Computed values

HSE06 gives Cr substituting for Zn (Cr$_{\mathrm{Zn}}$) in zincblende zinc selenide (overall spin moment 4 μB when the defect charge is 0, 5 μB when it is -1) a transition level above valence band (0/-1) of 2.14 eV and a transition level below conduction band (0/-1) of 0.28 eV. Experiment gives ZnSe (F-43m) a defect level above the valence band of 2.1 eV (for Cr, acceptor (-/0), substitutional on cation site).

r2SCAN predicts that an O atom (bonded to 2 In and 1 Zn; 2.98 Å from the defect) at two interstitial H from a split H2 (charge 0; as one H on metal and a hydroxyl; the metals nearest to either H are Zn at 1.7 Å, In at 2.1 Å, Zn at 2.5 Å, Zn at 2.5 Å and In at 2.7 Å) in a-InGaZnO$_{4}$ model prepared by cooling at 270 K/ps (remark: not checked against measurements; a learned potential made the glass; with the core hole its sign may differ) has an initial-state O 1s binding-energy shift (relative to its element's mean in the defect-free film) of -0.22 eV and an initial-state O 1s binding-energy shift (relative to the same atom without the defect) of 0.23 eV.

PBEsol + Landauer transport predicts that Mg substituting for Ru at the Σ3 (111)[1-10] symmetric tilt grain boundary in CsCl-type RuAl (3.24 solute atoms per nm²) (remark: the same calculation in r2SCAN missed its lab check on pure metals' clean boundaries; may not be converged) has a specific resistance added to the clean boundary's of 0.52 fΩ m², a specific resistance of 2.01 fΩ m², a mean electron reflection probability of 73.6 % and a Landauer conductance per area of 0.3657 ×10¹⁵ S/m².

PBEsol predicts that polar orthorhombic (Pca21) Hf0.25Zr0.75O2 with Al on 12.5% of the cation sites and compensating vacancies on 3.12% of the O sites (stress-free, one quasi-random Zr21Hf7Al4O62 cell) (remark: a more distorted form of the stress-free polar phase is lower) has a mean static permittivity (at fixed strain) of 30.0, a static permittivity along the long axis a (at fixed strain) of 22.1, a static permittivity along b (at fixed strain) of 28.5 and a static permittivity along the polar axis c (at fixed strain) of 39.5.

DD-PBE0 on HSE06 geometries predicts that the F-In pair (F$_{\mathrm{O}}$–In$_{\mathrm{Hf}}$) in monoclinic hafnium oxide (P2$_{1}$/c) (charge -1, spin 1/2, on the O site with 3 Hf at a mean 2.08 Å, about C1 symmetry, nucleus: F with 2 Hf at 2.09 to 2.18 Å, 1 In at 2.28 Å and 1 O at 2.37 Å, part of the defect, 2.28 Å from the atom with the most spin) (remark: this charge is never the stable one) has an isotropic ¹⁹F hyperfine coupling a of 681 MHz, an axial ¹⁹F hyperfine coupling b (A∥ = a + 2b) of 41.3 MHz and a net spin on the atom (in its Voronoi cell) of 0.057 electrons.

r2SCAN gives Cr in an interstitial position (Cr$_{\mathrm{i}}$) in zincblende zinc sulfide (F$\bar{4}$3m) a Bader charge of the Cr atom (defect charge +3) of 1.36 e, a Bader charge of the Cr atom (defect charge +2) of 1.18 e, a Bader charge of the Cr atom (defect charge +1) of 0.86 e and a Bader charge of the Cr atom (defect charge 0) of 0.76 e.

r2SCAN+rVV10 predicts that one H2 molecule in amorphous phase of GeO$_{2}$ (at one cell's bottleneck, in a ring of 9 Ge and 9 O atoms, centred 2.29 Å from the nearest atom of the undisturbed glass, closest contact H to O 2.42 Å) (remark: not checked against measurements; a learned potential made the glass; the top is approximate, as no saddle converged) has a barrier to permeation (highest point of the easiest path through the glass, relative to the free gas) of 0.20 eV, a barrier to diffusion (highest point of the easiest path through the glass, relative to the lowest site) of 0.35 eV and a zero-point correction to the barrier to permeation of 0.09 eV.

rev-vdW-DF2 predicts that an ordered monolayer of the thiol C18H38S (R-SH → RS* + ½ H2, R = octadecyl) on (0001) face of bare titanium (coverage 5.39 molecules nm⁻², 2 per surface cell) (remark: this kind of calculation missed its lab check; r2SCAN+rVV10's magnetism here may be an artefact; such tilts were far too large; without spin, though the layer may be magnetic) has a mean tilt of the tails from the surface normal of 27.5 degrees.

r2SCAN predicts that an In atom (bonded to 6 O and 1 H; to 6 O without the defect; 2.06 Å from the defect) at an O vacancy holding one H (charge +1; as H on metal; the missing O was bonded to 3 In and 1 Zn; nearest metals In at 1.8 Å, In at 2.0 Å, Zn at 2.2 Å, In at 2.4 Å and In at 3.4 Å) in amorphous indium-zinc oxide (5:1 In:Zn) (remark: not checked against measurements; a learned potential made the glass; includes a lasting rearrangement of the glass; without the cell's charged background, about 0.2 eV higher per unit of positive charge; with the core hole its sign may differ) has an initial-state In 1s binding-energy shift (relative to its element's mean in the defect-free film) of 0.24 eV and an initial-state In 1s binding-energy shift (relative to the same atom without the defect) of 0.33 eV.

LAK ΔSCF on r2SCAN geometries gives an O atom (neighbours Zn at 2.06 Å (which has 4 O), In at 2.14 Å (3 O), In at 2.18 Å (6 O), In at 2.22 Å (6 O); 2.82 Å from the defect) at an O vacancy holding one H (charge -1; as H on metal; the missing O was bonded to 3 In; nearest metals In at 1.8 Å, In at 2.1 Å, In at 2.7 Å, In at 3.5 Å and In at 3.6 Å) in amorphous In-Zn oxide (In:Zn = 2:1) (remark: not checked against measurements; a learned potential made the glass; it may ionize in a larger cell; metals trap two of the electrons, and in HSE06 such forms are almost never as stable as charge +1; without the cell's charged background, about 0.2 eV higher per unit of positive charge) a core-level O 1s binding-energy shift (relative to its element's mean in the defect-free film) of -0.01 eV.

r2SCAN with HSE06 band edges gives I substituting for As (I$_{\mathrm{As}}$) in CuAu-ordered GaAlAs$_{2}$ (chemically ordered alloy) (remark: such peaks were too low in GaN) an emission peak if radiative (hole capture at charge 0) of 0.95 eV.

RPBE at r2SCAN's lattice predicts that the B-N pair (B$_{\mathrm{Ga}}$–N$_{\mathrm{i}}$) in wurtzite gallium nitride (charge +3, Cs symmetry, local vibrational mode: the highest of 13, shared by the defect's N and B) has a harmonic wavenumber of 1299 cm-1.

RPBE gives a single Mn adatom at an A step (with a square microfacet) of Pt(111) (remark: the same calculation in r2SCAN+rVV10 missed its lab check on barriers) a hopping barrier on the upper terrace of 0.148 eV, a hopping barrier along the step's foot of 0.538 eV, a barrier for descending the step by a hop, from its upper edge of 0.338 eV, a Ehrlich-Schwoebel barrier by a hop (descent saddle less terrace saddle) of 0.193 eV, a barrier for descending the step by exchange, from its upper edge of 0.378 eV and a Ehrlich-Schwoebel barrier by exchange (descent saddle less terrace saddle) of 0.233 eV.

PBEsol predicts that W diffusion along the coincidence interface of Mo(001) with TiN(001) (matched at 8:9 surface cells, rotated by 45°, TiN strained by -0.7% and -0.7%) (remark: the same calculation in r2SCAN missed its lab check; an idealized interface) has a segregation energy from its most stable site in bulk Mo (negative if bound) of 0.16 eV.

r2SCAN+rVV10 gives the reaction Ge-Ge + HF → Ge-F + H-Ge of one molecule with one Ge-Ge bond in amorphous GeSe (at one 2.53 Å bond picked as typical, with the attacked Ge bonded to 2 Se and 2 Ge, and the leaving Ge to 2 Se and 2 Ge at angles of 95°, 108° and 139° to the bond) (remark: this method missed its lab check on reaction energies; a learned potential made the glass; other bonds change too) a reaction energy (from the free gas and the empty glass, negative if favourable) of 0.29 eV.

rev-vdW-DF2//r2SCAN+rVV10 predicts that the reaction O-H* + Ti(NMe2)4 → O-Ti(NMe2)3* + HNMe2 (first ligand exchange) on hydroxylated hexagonal La$_{2}$O$_{3}$(0001) at a coverage of 10.0 OH per nm² (1.20 nm² supercell) (remark: r2SCAN+rVV10 missed its lab check on barriers) has an activation barrier (from the adsorbed state) of 0.27 eV, a transition-state energy (relative to the separated reactants) of -0.77 eV, a reverse barrier (from the adsorbed products) of 0.77 eV and an overall barrier (largest rise from any state to a later one, desorption included) of 0.27 eV.

PBEsol ΔSCF on r2SCAN geometries predicts that the B-K pair (B$_{\mathrm{Si}}$–K$_{\mathrm{i}}$) in α-quartz silica (charge 0, atom: K with 7 O at 2.41 to 3.12 Å, 1 B at 2.81 Å and 2 Si at 2.95 to 2.99 Å, part of the defect) (remark: such values missed their lab check, which had only other elements) has a core-level K 2p binding-energy shift (relative to interstitial K at charge +1) of -1.28 eV.

LAK on r2SCAN geometries predicts that a Zn atom (bonded to 4 O; 2.65 Å from the defect) at interstitial H (charge -1; as a hydroxyl; nearest metals Zn at 2.2 Å, Zn at 2.4 Å, Zn at 2.5 Å, Zn at 2.5 Å and Zn at 2.6 Å) in amorphous indium-zinc oxide (1:2 In:Zn) (remark: such values missed their lab check; a learned potential made the glass; it may ionize in a larger cell; metals trap two of the electrons, and in HSE06 such forms are almost never as stable as charge +1; includes a lasting rearrangement of the glass) has a quadrupole coupling C_Q of ⁶⁷Zn of -14.6 MHz.

r2SCAN gives an O atom (bonded to 4 Zn; 2.93 Å from the defect) at an O vacancy (charge +2; the missing O was bonded to 1 Ga and 3 Zn; nearest metals Zn at 2.3 Å, Zn at 2.4 Å, Zn at 2.7 Å, Ga at 3.0 Å and Ga at 3.5 Å) in amorphous gallium-zinc oxide (1:2 Ga:Zn) (remark: not checked against measurements; a learned potential made the glass; without the cell's charged background, about 0.2 eV higher per unit of positive charge; with the core hole its sign may differ) an initial-state O 1s binding-energy shift (relative to its element's mean in the defect-free film) of 0.17 eV and an initial-state O 1s binding-energy shift (relative to the same atom without the defect) of 0.40 eV.

PW6B95-D3(BJ) on a saddle from the learned potential OrbMol-v2 predicts that the gas-phase oxidative addition WCp2 + HF → WHCp2F (remark: not checked against measurements; DFT didn't confirm this saddle; strong spin-orbit coupling is left out) has a transition-state electronic energy relative to the separated reactants (singlet path) of 22.0 kJ/mol.

PBEsol on r2SCAN geometries gives vacancy-mediated migration of Os in RhAl (rhodium aluminide) (Pm$\bar{3}$m) (starting from an Os_Al–V_Al pair, whose minimum-energy arrangement puts Os on the Rh sublattice) (remark: not checked against measurements; an upper bound; activation energies built on it missed their lab check) a migration barrier (in all three dimensions) of 2.53 eV and a top of the highest hop in which the guest moves (above the lowest guest-vacancy pair) of 2.14 eV.

ωB97M-V/C-PCM//B3LYP-D4 gives the aqueous cleavage of the Y-O bond of YCl2(H2O)-OY(OH)2(H2O) (a cluster model of Y2O3) by F⁻ (3 further explicit waters, etchant at 1 mol/L, a path on which the metal first binds the new group) (remark: this method missed its lab check; includes the metal's uptake of water; the metal may hold too few waters; forms with a further bridge, which can be much lower, were left out) a Gibbs energy of the intermediate relative to the separated reactants (with the bond whole and a new group other than water on the metal, 25 °C) of -213.1 kJ/mol, a Gibbs energy of the second transition state relative to the separated reactants (Y-O breaks and H transfer, 25 °C) of -144.0 kJ/mol and a Gibbs energy of the product complex relative to the separated reactants (25 °C) of -149.0 kJ/mol.

optB86b-vdW on r2SCAN geometries predicts that interstitial Zn (Zn$_{\mathrm{i}}$) diffusion in ZrC (zirconium carbide) (Fm$\bar{3}$m) (remark: not checked against measurements) has a migration barrier (in all three dimensions) of 1.48 eV and a solution energy at the highest saddle (against bulk Zn) of 7.23 eV.

LDA gives vacancy-compensated Er-doped Pca2₁ HfO$_{2}$, Er on 6.25% of cation sites and vacancies on 1.56% of O sites (ε = -2% (biaxial), (001) film, Hf$_{30}$Er$_{2}$O$_{63}$ SQS supercell, uniform P reversal along the tetragonal-mediated path) (remark: not checked against measurements) a switching barrier of 54.7 meV per formula unit, an energy of the reversed state relative to the start, with the dopants left in place of 16.7 meV per formula unit and a spontaneous polarization (half the charge switched along c) of 56.6 μC/cm².

r2SCAN predicts that the Zn-C pair (Zn$_{\mathrm{Si}}$–C$_{\mathrm{i}}$) in diamond cubic silicon (Fd$\bar{3}$m) (spin-polarized, total moment 0 μB at charge state 0 and 1 μB at charge state -1, not the lowest-energy structure but a metastable one at charge state -1) (remark: it has rearranged away from the named sites; the same atoms are lower as another defect; one charge would lose its carrier to a band; such values missed their lab check) has a relaxation energy (charge 0, from the geometry of charge -1) of 0.08 eV, a Huang Rhys factor (charge 0, from the geometry of charge -1) of 7.9, an effective phonon energy (charge 0, along the 0/-1 configuration coordinate) of 10 meV, a relaxation energy (charge -1, from the geometry of charge 0) of 0.07 eV, a Huang Rhys factor (charge -1, from the geometry of charge 0) of 6.9 and an effective phonon energy (charge -1, along the 0/-1 configuration coordinate) of 11 meV.

transition-state theory with Eckart tunneling on r2SCAN-D4//ωB97X-D3(BJ) gives the gas-phase proton-transfer reaction ReCl$_{5}$ + CH$_{3}$OH → Re(CH$_{3}$O)Cl$_{4}$ + HCl (remark: the same calculation in ωB97M-V missed its lab check on rates; strong spin-orbit coupling is left out) a log10 of the rate constant in cm³ molecule⁻¹ s⁻¹ (100 °C, high-pressure limit) of -11.9, a log10 of the rate constant in cm³ molecule⁻¹ s⁻¹ (200 °C, high-pressure limit) of -12.3, a log10 of the rate constant in cm³ molecule⁻¹ s⁻¹ (300 °C, high-pressure limit) of -12.6 and a log10 of the rate constant in cm³ molecule⁻¹ s⁻¹ (400 °C, high-pressure limit) of -12.7.

harmonic transition-state theory on optB88-vdW//rev-vdW-DF2 predicts that the reaction H2O* + O* → 2 OH* on Al/Co-terminated CoAl(110) precovered with 6.6 AlCl per nm² (supercell area of 0.91 nm²) (remark: the same calculation in rev-vdW-DF2 missed its lab check on clean surfaces' barriers; an adsorbed state may be short-lived) has a log10 of the forward rate constant in s⁻¹ (200 °C, per site at unit coverages) of 11.3, a log10 of the forward rate constant in s⁻¹ (300 °C, per site at unit coverages) of 11.5 and a log10 of the forward rate constant in s⁻¹ (400 °C, per site at unit coverages) of 11.5.

r2SCAN on HSE06 geometries predicts that Ag in an interstitial position (Ag$_{\mathrm{i}}$) in 4H-silicon carbide (P6$_{3}$mc) (4H polytype, charge 0, spin 1/2, about Cs symmetry, nucleus: C with 4 Si at 1.87 to 1.96 Å and 1 Ag at 2.30 Å, 1.96 Å from the atom with the most spin, mean of 2 alike) (remark: this charge is never the stable one; in a test radical the isotropic part was over 25% off the all-electron value) has an isotropic ¹³C hyperfine coupling a of 31.6 MHz and an axial ¹³C hyperfine coupling b (A∥ = a + 2b) of 3.62 MHz.

PBEsol on r2SCAN geometries gives interstitially incorporated Pd in amorphous MoN (inserted into the largest voids, then relaxed, average over sites) (remark: the same calculation in r2SCAN missed its lab check; a learned potential made the glass; some hops end in hardly any well; the glass settled further at some sites; single hops understate the barrier to diffusion) a barrier of the easiest single hop of 1.39 eV.

RPBE on rescaled r2SCAN geometries predicts that a free-standing 3.1 nm thick (0001) film of Al$_{3}$Ir (P6$_{3}$/mmc) (24-layer slab, Al-terminated on both sides, surface layer 1.32 Å above the next Al/Ir layer before relaxation) has a largest atomic magnetic moment of 0.13 μB, a lowest atomic magnetic moment (negative if opposed to the largest) of 0.00 μB and a net sum of the atomic magnetic moments (per 32-atom cell) of 0.50 μB.

HSE06 predicts that near-interface Ge dangling bond (back bonds: 2 Ge, 1 O) in HfO$_{2}$ on Ge(001) (0.4 Å into the Ge from interface 2, the lower (001) face of Ge against HfO2, total charge 0, reaction: among the atoms of Ge-H + HF, a step that breaks Ge-H, O-Hf, Hf-O, O-H and Hf-F and forms Ge-F, Hf-O and H-H) (remark: one path at one site in one model; an end point may not be fully relaxed; may include a change elsewhere in the stack; the path dips below its start; not checked against measurements) has a reaction energy (final less initial state) of 1.15 eV.

harmonic transition-state theory on RPBE//rev-vdW-DF2 gives surface Al(C$_{2}$H$_{5}$)$_{3}$ splitting into Al(C$_{2}$H$_{5}$)$_{2}$ and C$_{2}$H$_{5}$, all adsorbed, on Al/Sc-terminated Al$_{3}$Sc(111) precovered with 5.2 I per nm² (supercell area of 1.16 nm²) (remark: the saddle has no imaginary mode on a rigid slab; may be too fast, as any rise to the separated fragments isn't counted; the reactant is unbound in this method, so this means little) a log10 of the forward rate constant in s⁻¹ (200 °C) of 4.6, a log10 of the forward rate constant in s⁻¹ (300 °C) of 5.8 and a log10 of the forward rate constant in s⁻¹ (400 °C) of 6.7.